HfZrTiN3 (P3m1) by PBEsol => lattice constant a 3.136 Å, c-axis length 7.640 Å, theoretical density 9.176 g/cc, average nearest-neighbour interatomic distance 2.190 Å
Mo6NiTe8 (R-3) by PBEsol => mean atomic volume 22.6 Å³ per atom
orthorhombic Co$_5$Pd (Amm2, No. 38), (001) in-plane biaxial strain of -1.5% by PBEsol => first-shell Co bond distance (max.) 2.614 Å, lattice strain perpendicular to the (001) planes 1.261 %
monoclinic GeSiO$_2$S$_2$ (C2, No. 5), +1.5% shear, axes [010] and [100] by PBEsol => E(ε) − E(0) 0.430 meV per atom, shear stress 0.495 GPa
orthorhombic ScCrH$_2$ (Pmmm, No. 47) by PET-OMat-S (machine-learned potential) => ΔH$_f$ -0.11 eV atom⁻¹
cubic Mg$_4$GeBr$_4$ (P$\bar{4}$3m, No. 215) by PBEsol => ΔH$_f$ -0.81 eV atom⁻¹
hexagonal NbWS$_4$ (P$\bar{6}$m2, No. 187), (0001) in-plane biaxial strain of +0.5% by PBE+D3(BJ) => wavenumber of the lowest-lying optical phonon at the Brillouin zone centre (negative if imaginary) 27.34 1/cm
tetragonal Zr$_3$TiO$_8$ (I$\bar{4}$2m, No. 121) by PBE => mean atomic volume 11.3 Å³ per atom